Calculated properties

## HO2⁻ oxidation of the Si–H bond in SiH2(NH2)-H in water (cluster model of H-rich nitride or polysilazane), multistep oxidation in 1 M etchant with 3 extra explicit solvent waters
PBE0-D3(BJ)/SMD//B3LYP-D4 results
remark: this method missed its lab check; the change with temperature is unreliable; probably overstates the barrier, as another protonated group would leave first
log10 of the reaction rate per bond in 1/s from the Eyring equation at 80 °C with 1 M etchant: 3.3